With r2SCAN+rVV10//rev-vdW-DF2, we obtain for the reaction Ir(C2H4)2(acac)* → Ir(CH3C(O)CC(CH3)O)(C2H4)2* + H* on Ir(111) precovered with 11.2 Al per nm² (1.61 nm² cell, acac: acetylacetonate) (remark: the same calculation in rev-vdW-DF2 missed its lab check on clean surfaces' barriers; the barrier may be too high, as the path starts above the reactants' lowest state; the surface itself rearranges; the search may have missed a lower arrangement of the layer) an energy of the transition state relative to the gas-phase reactant of -2.25 eV.